## Co1 Nb6 Ru5 (No. 12)
DFT-r2SCAN results
N(EF): 0.87 per eV per atom

## Li1 S3 Se1 Sn2 (No. 166)
DFT-r2SCAN results
N(EF): 0.35 per eV per atom

## YCu2Zn2 (I4/mmm)
DFT-r2SCAN results
N(EF): 0.47 per eV per atom

## Mg1 Mo1 Pt2 (No. 123)
DFT-r2SCAN results
N(EF): 0.51 per eV per atom